{"formula": "ruthenium nickel silicide Ru2NiSi6", "sg": "Immm", "case": "lattice fixed to that of Co2NiSi6", "xc": "LDA", "DOS within ~0.2 eV of EF [states/eV per atom]": 0.328}
{"formula": "Ta-W compound TaW", "sg": "P2/m", "xc": "r2SCAN", "average volume per atom [Å³ per atom]": 16.8}
{"formula": "Ag-Cu-Ti compound Ag2CuTi", "sg": "P4/mmm", "case": "at 16 gigapascals", "xc": "AM05", "average volume per atom [Å³ per atom]": 14.2}
{"formula": "MgZnSi2N4", "sg": "Pc", "xc": "PBEsol", "d_min(N–first shell) [angstrom]": 1.736, "longest N bond length in the first coordination shell [angstrom]": 1.765}